First-principles data

Crystal, System, Functional, Minimum interatomic distance between Cl of the adsorbed molecule and W of the substrate surface [Å], Minimum interatomic distance between Zr of the adsorbed molecule and W of the substrate surface [Å], "z(Zr, precursor) − z(top heavy atom, undisturbed layer) [Å]", Bader charge of the adsorbate [e]
bare W(110), "ZrCl4 adsorbed on a full inhibitor layer of butanethiol (bound by BuSH → C4H9* + S* + ½ H2; 2.7 per nm²), less one molecule per cell,, 1.48 nm² cell", r2SCAN+rVV10, 2.53, 2.97, -1.8, -0.65